Computed values

## an O vacancy near the interface of orthorhombic Hf0.5Zr0.5O2(100) on amorphous SiO2, 0.3 Å into the orthorhombic Hf0.5Zr0.5O2 from interface 2
HISS results
remark: one site in one model; the defect moves or rebonds away from this site; the same calculation in HSE06 missed its lab check
Fermi energy, from the orthorhombic Hf0.5Zr0.5O2 VBM, at which charge states +2 and 0 are equally stable: 4.52 eV